DFT results

tetragonal Co5Ga4Mn (P4/mmm, No. 123)
functional: r2SCAN+rVV10
remark: doubtful
magnetic moment per atom: 0.48 μ_B/atom

triclinic Ni2Pd13 (1 0 0) surface (P-1, No. 2), 9.3 Å film
functional: r²SCAN
magnetic moment per atom: 0.46 μ_B/atom

rhombohedral CoGa4Ru2Sc (11-20) surface (R-3m, No. 166), 4.2 Å film
functional: GGA-PBEsol
magnetic moment per atom: 0.10 μ_B/atom

tetragonal CoFe4Ga (1 0 1) surface (P4/mmm, No. 123), 10.8 Å film
functional: N12
magnetic moment per atom: 1.86 μ_B/atom

monoclinic Ca2CoO6Te (0 1 0) surface (P2_1/c, No. 14), 5.6 Å film
functional: WC
magnetic moment per atom: 0.30 μ_B/atom

rhombohedral AlGdH6 (R-3m, No. 166)
functional: SCAN+rVV10
magnetic moment per atom: 0.88 μ_B/atom

monoclinic vanadyl molybdate (VMoO5) (Cm, No. 8), (0 1 0) face, 3.7 Å film
functional: GGA-PBEsol
magnetic moment per atom: 0.14 μ_B/atom

CrRh4, (110) film, about 13 Å thick ({210} on the underlying cubic axes)
functional: LDA
magnetic moment per atom: 0.12 μ_B/atom

tetragonal CoGePr (P4/nmm, No. 129)
functional: PBEsol+SOC
remark: doubtful: the cells may be in different spin or electronic states, so their differences needn't come from the stated change
magnetic moment per atom: 0.77 μ_B/atom

tetragonal Fe4RhZr5 (1 1 0) surface (P4/mmm, No. 123), 4.5 Å film
functional: r²SCAN
magnetic moment per atom: 0.43 μ_B/atom

monoclinic F6MgMo (C2/m, No. 12), nanosheet, 1 layer
functional: HSE06+D3
magnetic moment per atom: 0.25 μ_B/atom

monoclinic copper germanate (CuGeO3) (P2_1/c, No. 14), (0 1 0) face, 6.8 Å film
functional: HISS
magnetic moment per atom: 0.20 μ_B/atom

tetragonal Al3Mn4Ta (P4/mmm, No. 123)
functional: GGA-PBEsol
magnetic moment per atom: 0.69 μ_B/atom

monoclinic Cr2Ga2S5Se (Cm, No. 8)
functional: rev-vdW-DF2
magnetic moment per atom: 0.60 μ_B/atom

orthorhombic Cl3FRb2V (1 0 0) surface (Immm, No. 71), 10.5 Å film
functional: r2SCAN+D3(BJ)-ATM
remark: not the ground state
magnetic moment per atom: 0.43 μ_B/atom

hexagonal Al3GeMnSiY3 (P-6, No. 174)
functional: r²SCAN
magnetic moment per atom: 0.27 μ_B/atom

NaMoF6 (Fm-3m)
functional: r²SCAN
magnetic moment per atom: 0.12 μ_B/atom

MnAl (Pm-3m)
functional: optB86b-vdW
magnetic moment per atom: 0.99 μ_B/atom

MnCo2 (Cmcm), (001) surface, 5.8 Å film
functional: r²SCAN
magnetic moment per atom: 2.37 μ_B/atom

tetragonal Co2LaO5Sr (P4/mmm, No. 123)
functional: HSE
magnetic moment per atom: 0.76 μ_B/atom

tetragonal Fe3Ni3Pt (1 0 0) surface (I4mm, No. 107), 5.1 Å film
functional: HSE
remark: doubtful: the cells may differ in a second way, such as a distortion that only some of them made, so their differences needn't come from the stated change
magnetic moment per atom: 1.80 μ_B/atom

trigonal cobalt(II) fluorosulfate (CoS2O6F2) (P-3, No. 147), nanosheet, 2 layers
functional: LDA+U
magnetic moment per atom: 0.27 μ_B/atom

rhombohedral NNp2Sb (11-20) surface (R-3m, No. 166), 6.7 Å film
functional: LDA
magnetic moment per atom: 1.91 μ_B/atom

tetragonal CoIr4 (1 1 0) surface (I4/m, No. 87), 4.2 Å film
functional: GGA-PBEsol
magnetic moment per atom: 0.26 μ_B/atom